| compound | functional | result |
|---|---|---|
| cyclo[CH2CH2CH2CHCH] adsorbed on Si/Ti-terminated C54-TiSi2(131) (axes a < b < c) | rev-vdW-DF2 | minimum adsorbate–surface C–Si distance 1.94 Å; minimum adsorbate–surface C–Ti distance 2.59 Å; minimum adsorbate–surface H–Ti distance 2.13 Å; max. C-C bond length (adsorbate) 1.55 Å |
| CH₃CH(O)CHN(CH₂)CH₂/NiSi₂(111) (Si-terminated) | rev-vdW-DF2 | minimum adsorbate–surface C–Si distance 1.99 Å; minimum adsorbate–surface O–Si distance 1.69 Å; longest C-N bond length in the adsorbate 1.45 Å; max. C-C bond length (adsorbate) 1.56 Å; intra-adsorbate C–O bond length 1.44 Å |